Within r²SCAN+U, CoCu2O4 in Fd-3m is found to have a total magnetic moment per atom of 0.14 μB/atom. Within r²SCAN+rVV10, NbSe4 in P-1 is found to have a total magnetic moment per atom of 0.00 μB/atom. Within DFT-r2SCAN, Au3CaIn3 in Pmmn is found to have a total magnetic moment per atom of 0.00 μB/atom. Li4Ni3Sn(PO4)4 in Pm was studied in r²SCAN+U (remark: the magnetic order is undecided), where its total magnetic moment per atom equals 0.07 μB/atom. Within DFT-r2SCAN, B4Ir6La in P6/mmm is found to have a total magnetic moment per atom of 0.00 μB/atom. OSb2Se2 in C2/m was studied in r²SCAN+rVV10, where its total magnetic moment per atom equals 0.00 μB/atom. Within r²SCAN+rVV10, thoreaulite (O6SnTa2) is found to have a total magnetic moment per atom of 0.00 μB/atom. Within DFT-r2SCAN, Hg2ZnTe3 in Cc is found to have a total magnetic moment per atom of 0.00 μB/atom. N3ScY2 in C2/m was studied in B3LYP, where its total magnetic moment per atom equals 0.00 μB/atom. Ag2GeS3 in Cmc21 was studied in DFT-HSE06, where its total magnetic moment per atom equals 0.00 μB/atom. KLiO6P2 in C2/c was studied in DFT-r2SCAN, where its total magnetic moment per atom equals 0.00 μB/atom. Within r²SCAN+rVV10, Sb3Te6Y in R3m is found to have a total magnetic moment per atom of 0.00 μB/atom.